Computed values

formula  space group  case  theory  remark  surface energy [J/m2]
TeSe5  C2  (100) surface, 21.1 Å film  PBEsol  -  0.4
Li3CuCl4 (lithium copper chloride)  R3m, #160  (11-20) facet, thickness t = 5.7 Å  PBEsol  -  0.2
Hf4FeSi (hafnium iron silicide)  P4/mcc, #124  (101) facet, thickness t = 8.2 Å  GAM  doubtful: it includes the strain energy of another functional's geometry  2.5
RbMgCrF6 (rubidium magnesium chromium fluoride)  P312, #149  (11-20) facet, thickness t = 7.8 Å  PBEsol  -  0.6
Sn3GeO8  Immm  (010) surface, 9.9 Å film  rSCAN  doubtful: it includes the strain energy of another functional's geometry  1.3
sodium monouranate  Pbam, #55  (100) facet, thickness t = 14.2 Å  PBEsol  -  0.5
HfSnO4 (hafnium tin oxide)  P2/c, #13  (010) facet, thickness t = 11.5 Å  HISS  doubtful: it includes the strain energy of another functional's geometry  1.7
Ni3Sb (nickel antimonide)  Pm-3m, #221  (111) facet, thickness t = 6.4 Å  MACE-MPA-0 (machine-learned potential)  -  1.2
Co-Ag-Cu compound CoAgCu4  P4mm, #99  (110) facet, thickness t = 5.5 Å  EAM (force field)  -  1.4
scandium monoantimonide  P63/mmc, #194  (11-20) facet, thickness t = 4.1 Å  mBEEF  doubtful: it includes the strain energy of another functional's geometry  0.7
monoclinic zinc diarsenide  -  (001) facet, thickness t = 3.9 Å  PBEsol  -  0.5
Pd-Al compound Pd5Al2  C2/c, #15  (001) facet, thickness t = 3.6 Å  AM05  doubtful: it includes the strain energy of another functional's geometry  1.9
europous iodide  P21/c, #14  (010) facet, thickness t = 8.1 Å  r2SCAN  doubtful: it includes the strain energy of another functional's geometry  0.3
WRuNiSi3 (tungsten ruthenium nickel silicide)  R3m, #160  (11-20) facet, thickness t = 3.9 Å  r2SCAN  -  1.9
Ti-Au-Al compound Ti3AuAl2  Cmmm, #65  (010) facet, thickness t = 17.6 Å  HSE06  doubtful: it includes the strain energy of another functional's geometry  2.0
Ca-Rh-Bi compound CaRhBi  Pnma, #62  (110) facet, thickness t = 7.9 Å  r2SCAN  -  1.0
Rh-Ni-Cu-Ga compound RhNiCuGa  F-43m, #216  (110) facet, thickness t = 10.2 Å  HSE06  doubtful: it includes the strain energy of another functional's geometry  1.8
Ca2Ag  I4/mmm  (100) surface, 3.7 Å film  r2SCAN+SOC  doubtful: it includes the strain energy of another functional's geometry  0.7
Ag-Cu compound AgCu2  P-3m1, #164  (11-20) facet, thickness t = 5.4 Å  EAM (force field)  -  1.2
LaIrSbO  P4/nmm, #129  (101) facet, thickness t = 7.6 Å  SevenNet-0 (machine-learned potential)  -  0.8
Ti-Ta-Mo compound TiTa4Mo5  P4/mmm, #123  (110) facet, thickness t = 9.0 Å  HSE03  doubtful: it includes the strain energy of another functional's geometry  2.8
Pt-Au-Cu compound PtAu5Cu6  Immm, #71  (001) facet, thickness t = 17.7 Å  HSE06  doubtful: it includes the strain energy of another functional's geometry  1.2
HfRhAs (hafnium rhodium arsenide)  P-62m, #189  (10-10) facet, thickness t = 22.9 Å  PBEsol  -  2.1
Ba2AuO2I  R-3m, #166  (11-20) facet, thickness t = 4.3 Å  PBEsol  -  0.4
HfTiN (hafnium titanium nitride)  P3m1, #156  (11-20) facet, thickness t = 9.3 Å  r2SCAN  -  2.4
MnNiCu2  I-4m2  (100) surface, 3.6 Å film  r2SCAN+rVV10  doubtful: it includes the strain energy of another functional's geometry  2.1
Ti-Ta-Mo-Ir compound TiTaMoIr  F-43m, #216  (110) facet, thickness t = 6.6 Å  HSE06  doubtful: it includes the strain energy of another functional's geometry  3.2
LaRhGe (lanthanum rhodium germanide)  P63/mmc, #194  (11-20) facet, thickness t = 6.4 Å  optB88-vdW  doubtful: it includes the strain energy of another functional's geometry  1.4
ZrTiMoPd  F-43m  (110) surface, 4.5 Å film  mBEEF  doubtful: it includes the strain energy of another functional's geometry  1.8
PtAu3  P4/mmm  (110) surface, 4.1 Å film  PBEsol  -  1.5
Zr6CN2  P-31m  (10-10) surface, 14.7 Å film  HSE06  doubtful: it includes the strain energy of another functional's geometry  2.0
Mo-Ru-Ni compound Mo2Ru3Ni  P3m1, #156  (11-20) facet, thickness t = 6.8 Å  HSE06  doubtful: it includes the strain energy of another functional's geometry  2.9